With HSE06 hybrid DFT, we obtain for a scandium–scandium defect pair (ScHf–ScHf) in m-HfO₂ (lowest-energy configuration for each charge state) (remark: the pair may not be bound; its two charges lie on unlike sites or axes; not checked against measurements) a thermodynamic transition level ε(0/-2) relative to the valence band maximum at a hydrostatic volumetric strain of -1.5% of 1.285 eV, a thermodynamic transition level ε(0/-2) relative to the valence band maximum at a hydrostatic volumetric strain of +1.5% of 1.247 eV, a CTL (0/-2) referenced to the valence band edge, -2% in-plane biaxial strain on (001) of 1.350 eV, a CTL (0/-2) referenced to the valence band edge, +2% in-plane biaxial strain on (001) of 1.231 eV, an ε(0/-2) − E_VBM under [100] uniaxial stress at -1% strain of 1.292 eV and an ε(0/-2) − E_VBM under [100] uniaxial stress at +1% strain of 1.233 eV.